First-principles data

At the optB88-vdW//rev-vdW-DF2 level, HCOOH(ads) → COOH(ads) + H(ads) on the Ru(0001) surface (remark: the same calculation in rev-vdW-DF2 missed its lab check) shows an activation energy (Ea) relative to the adsorbed reactant state of 0.34 eV and an ETS relative to the gas-phase reactant of -0.52 eV.

According to optB88-vdW//rev-vdW-DF2, NH3(ads) → NH2(ads) + H(ads) on the Ir(111) surface (remark: the same calculation in rev-vdW-DF2 missed its lab check) has an activation energy (Ea) relative to the adsorbed reactant state of 1.33 eV and an ETS relative to the gas-phase reactant of 0.05 eV.